First-principles data

crystal & method & strain and steric energy [eV per dimer] & IP [eV] \\
\hline
F–Si(NH)–NH–Si–CN dimers & DFT-PBE & 0.98 & 6.56 \\